Calculated properties

## vitreous La2Si2O7, reaction La-O + H2O → La-OH + H-O of one molecule with one La-O bond, one typical reaction site, bond length 2.43 Å, first shell of the attacked La: 8 O, of the leaving O: 1 Si and 2 La at 108° and 157° to the bond
PBE0-D3(BJ) on r²SCAN+rVV10 geometries results
remark: not checked against measurements; a learned potential made the glass; other bonds change too; the search is unsure in glasses with a metal
initial-state energy (molecule next to the bond) referenced to the free gas and the bare glass: -0.12 eV

## gas-phase dissociative electron attachment e⁻ + TeH(OMe) → Te(OMe)⁻ + H
ωB97M-V//ωB97X-D3(BJ) results
remark: not checked against measurements
thermochemical threshold at 0 K: 0.72 eV

## W at the Σ11 (332)[1-10] symmetric tilt grain boundary in bcc Mo, solute on the most highly compressed Mo site, 0.93 nm² of boundary per solute atom
DFT-r2SCAN results
remark: this method missed its lab check
E_seg relative to a substitutional site in bulk Mo (negative if bound): 0.05 eV

## amorphous hydrogenated silicon with 10 at.% hydrogen content (simulated as H12Si108), reaction Si-Si + NH3 → Si-NH2 + H-Si of one molecule with one Si-Si bond, for a typical Si–Si bond of 2.36 Å, with 4 Si neighbors on the attacked atom and 4 on the leaving atom, whose other bonds make angles of 88°, 102° and 111° with this bond
r²SCAN+rVV10 results
remark: barely checked against measurements; a learned potential made the glass; other bonds change too; probably about 0.2 eV too low, to judge by coupled cluster on molecules; includes the molecule's move from another atom, where it may react more easily; a higher saddle may lie on the way
ΔE‡ relative to the molecule's lowest minimum beside the bond: 2.03 eV

## interstitial C at the Σ9 (221)[1-10] symmetric tilt grain boundary in CsCl-type NiAl, areal solute density 1/0.74 nm⁻²
DFT-r2SCAN results
remark: not checked against measurements; the cut leaves faces that lie above the crystal's plain ones
ΔW_sep per solute atom (Rice-Wang), solute at the most stable site of either fracture surface, negative for embrittlement: -1.40 eV
ΔW_sep per unit area with the solute on its preferred fracture surface, at the most stable site: -0.30 J/m2
energy to transfer the solute from an interstitial site in bulk NiAl to its most stable site on either fracture surface: -2.55 eV

## the gas-phase dissociative ionization e⁻ + FeCpH(CO)2 → FeH(CO)2 + Cp⁺ + 2 e⁻
B2GP-PLYP-D3(BJ)//ωB97X-D3(BJ) results
remark: not checked against measurements; the double hybrid and the other functionals disagree; a ground state's spin is unsure; spin-contaminated
thermochemical threshold at 0 K: 13.63 eV

## amorphous InGaZnO_x (In/Ga/Zn molar ratio 2/1/2), O atom (bonded to 1 In, 1 Ga and 2 Zn; 2.72 Å from the defect) at an O vacancy holding one H (charge -1; as H on metal; the missing O was bonded to 1 In, 1 Ga and 1 Zn; nearest metals Ga at 1.8 Å, Zn at 2.0 Å, In at 2.5 Å, Zn at 3.0 Å and Zn at 3.3 Å)
DFT-r2SCAN results
remark: such values missed their lab check; a learned potential made the glass; it may ionize in a larger cell; metals trap two of the electrons, and in HSE06 such forms are almost never as stable as charge +1; includes a lasting rearrangement of the glass
nuclear quadrupole coupling constant C_Q of ¹⁷O: -2.88 MHz
electric field gradient asymmetry parameter: 0.50

## amorphous AlOF, reaction AlI* + 2 F* → Al vacancy + AlF2I(g) at a top Al atom (originally bonded to 4 F and 2 O), in a rebuilt form of the surface, 1.39 nm² cell
ωB97M-V//r²SCAN+rVV10 results
remark: not checked against measurements; one site of one small amorphous model
energy to desorb the etch product: 5.47 eV

## Cl-terminated Si(001)-(2×1) with rebonded SB steps, reaction GeH4(g) + Cl* → H* + GeH3Cl(g) (exchange with a surface group; the two bonds swap partners) at a surface Si atom that is rebonded to a step, slab model with a 4.73 nm² lateral cell
ωB97M-V//r²SCAN+rVV10 results
remark: not checked against measurements
E_a (relative to the adsorbed state): 1.72 eV
E_TS relative to separated reactants: 1.38 eV
reverse reaction barrier relative to the adsorbed product state: 1.47 eV
overall activation energy, largest rise from any state to a later one, with desorption included: 1.72 eV

## bond-breaking step CH3CH2OH* → CH3CH2O* + hydrogen adatom on rhodium (111) with a preadsorbed CO density of 9.9 nm⁻², slab area 1.01 × 10⁻¹⁴ cm² per cell
RPBE//rev-vdW-DF2 results
remark: not checked against measurements
ΔE of reaction with adsorbates at infinite separation: 0.76 eV

## wurtzite AlN co-doped with Mg (33.3% of cation sites) and Ta (16.7% of cation sites), zero stress, one Al24Mg16Ta8N48 special quasirandom structure (SQS), single-domain
DFT-HSE06 results
remark: not checked against measurements
e31: -0.55 C/m2
e15: -0.18 C/m2
effective piezoelectric stress coefficient e31,f of a clamped film: -2.87 C/m2

## amorphous-phase InGaZnO4, O atom (of a hydroxyl; neighbours Zn at 1.95 Å (which has 4 O), In at 2.11 Å (6 O), In at 2.41 Å (6 O); H at 0.979 Å; 0.98 Å from the defect) at interstitial H (charge +1; as a hydroxyl; nearest metals Zn at 2.3 Å, Zn at 2.5 Å, In at 2.5 Å, In at 2.6 Å and In at 2.8 Å), spectrum broadened by 1 eV, photon energies calibrated using the experimental ZnO peak
LAK with a full core hole on r²SCAN geometries results
remark: such values missed their lab check; a learned potential made the glass
O K-edge XANES onset energy at σ = 0.25 Mb: 533.51 eV
normalized first moment of the O K-edge XAS spectrum over 528–548 eV: 539.62 eV
energy of the 1st of 3 peaks in the oxygen K-edge X-ray absorption spectrum: 536.1 eV
O K-edge NEXAFS peak energy (2nd peak out of 3): 539.3 eV
energy of the 3rd of 3 peaks in the O K-edge XAS spectrum: 543.2 eV

## an adlayer of atomic N on Ir(111), 1.03 nm² cell
optB88-vdW//rev-vdW-DF2 results
E_f per adsorbate at 13.6 nm⁻² (average, referenced to N2(g)): 0.78 eV
E_f per adsorbate at 15.5 nm⁻² (average, referenced to N2(g)): 0.93 eV

## aqueous conversion of [Ce(C3H3O4)(OH)(H2O)6]²⁺ (dodecahedral, singlet, ligand bound by 1 carboxyl O, protonated at carboxyl O) to [Ce(C3H3O4)(OH)(H2O)6]²⁺ (tricapped trigonal prismatic, singlet, ligand bound by 2 carboxyl O, protonated at carboxyl O), ligand, in any protonation state: malonate
ωB97M-V/SMD//B3LYP-D4 with 12 explicit outer waters and a learned potential's vibrations results
remark: not checked against measurements; unsure by about 10 kJ/mol
standard Gibbs energy change (ΔG°, 25 °C): 17.0 kJ/mol

## zinc-blende InP, complex formed by an In vacancy and In-site Ti, lowest-energy structure on the migration pathway
DFT-r2SCAN results
remark: this method missed its lab check
lowest of the three principal elastic dipole components, charge -2, Fermi level pinned to the VBM (positive = lattice dilation): -11.4 eV
middle eigenvalue of the elastic dipole tensor, charge state -2, E_F at the valence band maximum (positive for lattice expansion): -10.9 eV
most positive principal value of the elastic dipole tensor for charge state -2, Fermi level pinned at the VBM (positive for an expansive defect): -10.5 eV

## Cu interstitial in a-Y2Si2O7, q = 0, ensemble mean over amorphous models, lowest-energy site in each
DD-PBE0 on r²SCAN geometries results
remark: not checked against measurements; a learned potential made the glass
solution energy (atomic Cu reference): -0.27 eV